| Crystal | Space group | Case | Functional | E_vac − E_F [eV] |
|---|---|---|---|---|
| V2Mo | I4/mmm, No. 139 | (110) slab, slab thickness = 6.4 Å | LDA | 5.25 |
| TaCo6Ge6 | P6/mmm, No. 191 | (10-11) slab, slab thickness = 11.2 Å | HSE06 | 4.98 |